DFT results

When LaFeAl3 (space group Pm-3m, no. 221) is calculated with MACE-MPA-0 (machine-learned potential), the Poisson's ratio (Hill average) is 0.194, the longitudinal speed of sound in a polycrystal is 5.750 km/s, the transverse speed of sound in a polycrystal is 3.545 km/s and the elastic Debye temperature is 437.0 K.
We ran DFT (PBEsol) on FeIr2Co (space group P4/mmm, no. 123) and found that its Poisson's ratio (Hill average) is 0.242, its longitudinal speed of sound in a polycrystal is 5.595 km/s, its transverse speed of sound in a polycrystal is 3.264 km/s and its elastic Debye temperature is 466.7 K.
When Pt4CoNi (space group P4/mmm, no. 123) (superlattice, 1/1 stacking) is calculated with DFT-LDA, the Poisson's ratio (Hill average) is 0.329, the longitudinal speed of sound in a polycrystal is 4.760 km/s, the transverse speed of sound in a polycrystal is 2.405 km/s and the elastic Debye temperature is 338.9 K.
We ran DFT (PBEsol) on cubic antiperovskite Sr3SiO and found that its Poisson's ratio (Hill average) is 0.190, its longitudinal speed of sound in a polycrystal is 5.104 km/s, its transverse speed of sound in a polycrystal is 3.159 km/s and its elastic Debye temperature is 355.8 K.